Computed values

Compound, Symmetry, System, Theory, Remark, Result
Mg4LaIn3, "P4/mmm, no. 123", -, vdW-DF-C09, -, mean density of states in a window of roughly ±0.2 eV centred on EF 0.381 states/eV per atom
ZrIrNiSn, "R3m, no. 160", -, DFT (LDA), -, mean density of states in a window of roughly ±0.2 eV centred on EF 0.760 states/eV per atom; ⟨vF⟩ 3.110 10⁵ m/s
HfTiP, "P-62m, no. 189", -, WC, -, mean density of states in a window of roughly ±0.2 eV centred on EF 0.901 states/eV per atom
AgSe, "I4/m, no. 87", "uniaxial strain ∥ [001]: +2.4%, transverse dimensions constant", TASK, -, mean density of states in a window of roughly ±0.2 eV centred on EF 0.335 states/eV per atom
Ti2AlN, P63/mmc, -, DFT-r2SCAN, -, mean density of states in a window of roughly ±0.2 eV centred on EF 0.445 states/eV per atom
In6GaBi, P4/mmm, +3% biaxial strain in the (100) plane, BLYP, -, mean density of states in a window of roughly ±0.2 eV centred on EF 0.527 states/eV per atom; avg. in-plane stress (+ = tension) 0.203 GPa
Sc4FePd, "P4/mmm, no. 123", -, BEEF-vdW, -, mean density of states in a window of roughly ±0.2 eV centred on EF 0.921 states/eV per atom
WTi8, "I4/mmm, no. 139", in the WMo8 lattice, vdW-DF3-opt1, -, mean density of states in a window of roughly ±0.2 eV centred on EF 1.848 states/eV per atom
AlAsS2, P2/c, at 1.5 GPa, DFT-r2SCAN, -, mean density of states in a window of roughly ±0.2 eV centred on EF 0.154 states/eV per atom
BaPdZn3, "Pm-3m, no. 221", external pressure of 4 GPa, DFT-HSE06, -, mean density of states in a window of roughly ±0.2 eV centred on EF 0.335 states/eV per atom
WInO4, "Cmmm, no. 65", -, TPSS, -, mean density of states in a window of roughly ±0.2 eV centred on EF 0.207 states/eV per atom
AsS, "C2/m, no. 12", -, DFT (LDA), -, mean density of states in a window of roughly ±0.2 eV centred on EF 0.103 states/eV per atom
Au2Al2C3, "R3m, no. 160", external pressure of 1.5 GPa, r2SCAN+D4, -, mean density of states in a window of roughly ±0.2 eV centred on EF 0.387 states/eV per atom
CoInPd4, Pm, -, DFT-r2SCAN, -, mean density of states in a window of roughly ±0.2 eV centred on EF 0.717 states/eV per atom; DOS spin polarization near EF -38.96 %; largest single-site spin moment (m_max) 2.097 μB
Ag6CdGa, P4/mmm, -, DFT-PBEsol, -, mean density of states in a window of roughly ±0.2 eV centred on EF 0.313 states/eV per atom
PdPtNiSi3, Pmm2, -, DFT (LDA), -, mean density of states in a window of roughly ±0.2 eV centred on EF 0.337 states/eV per atom
RaCrF6, "R-3m, no. 166", -, LAK, -, mean density of states in a window of roughly ±0.2 eV centred on EF 0.619 states/eV per atom; DOS spin polarization near EF 100 %; largest single-site spin moment (m_max) 2.065 μB
MnTeS2, "R-3m, no. 166", -2% equibiaxial strain in (0001), PBEsol+SOC, -, mean density of states in a window of roughly ±0.2 eV centred on EF 0.654 states/eV per atom; largest single-site spin moment (m_max) 2.027 μB; maximum absolute site-resolved orbital moment m_orb 0.015 μB
Nb6MoRu, "I4/mmm, no. 139", under +1.2% shear between [110] and [001], DFT (LDA), -, mean density of states in a window of roughly ±0.2 eV centred on EF 0.651 states/eV per atom
Li4Zn3, "R-3m, no. 166", initial space group R-3m, DFT-r2SCAN, -, mean density of states in a window of roughly ±0.2 eV centred on EF 0.278 states/eV per atom; energy relative to the I4/mmm phase -36.82 meV per atom
Sc3CoIn, P63/mmc, -2.4% uniaxial strain along [1-100], DFT-r2SCAN, -, "mean density of states in a window of roughly ±0.2 eV centred on EF 0.859 states/eV per atom; ΔE vs. the undeformed cell 3.131 meV per atom; σ (uniaxial, tension positive) -2.009 GPa"
Ba2IrAu, "R3m, no. 160", "under biaxial strain of +2.4% in the (0001) plane, other dimensions fixed", DFT-r2SCAN, "doubtful: the average over energy may be far from the value at the Fermi level itself, and can even change the other way", mean density of states in a window of roughly ±0.2 eV centred on EF 0.671 states/eV per atom
Ta2Se3, P21/m, -, DFT-HSE06, -, mean density of states in a window of roughly ±0.2 eV centred on EF 0.297 states/eV per atom
Au2GeSe3, Imm2, -, rSCAN, -, mean density of states in a window of roughly ±0.2 eV centred on EF 0.261 states/eV per atom
VGaGe, P3112, on the lattice of VSiGe, DFT-r2SCAN, -, mean density of states in a window of roughly ±0.2 eV centred on EF 0.508 states/eV per atom
PtNi2Si4, "R-3m, no. 166", -, SCAN+rVV10, -, mean density of states in a window of roughly ±0.2 eV centred on EF 0.253 states/eV per atom
WCo7, Fm-3m, -1% biaxial strain in the (001) plane, PBEsol+SOC, -, mean density of states in a window of roughly ±0.2 eV centred on EF 1.065 states/eV per atom; largest single-site spin moment (m_max) 1.779 μB; maximum absolute site-resolved orbital moment m_orb 0.084 μB
NbPt, "P2/m, no. 10", -, DFT (LDA), -, mean density of states in a window of roughly ±0.2 eV centred on EF 0.587 states/eV per atom
Ge4SiC, "P3m1, no. 156", -, rSCAN, -, mean density of states in a window of roughly ±0.2 eV centred on EF 0.080 states/eV per atom
Ti4NbCo5, P4/mmm, at 4 GPa, DFT-PBEsol, doubtful, mean density of states in a window of roughly ±0.2 eV centred on EF 1.000 states/eV per atom; largest single-site spin moment (m_max) 0.685 μB
Ca2Pd2Sn3Ge, "Cm, no. 8", -, DFT (LDA), -, mean density of states in a window of roughly ±0.2 eV centred on EF 0.368 states/eV per atom
YCuSi, "P4/nmm, no. 129", external pressure of 6 GPa, TPSS, -, mean density of states in a window of roughly ±0.2 eV centred on EF 0.382 states/eV per atom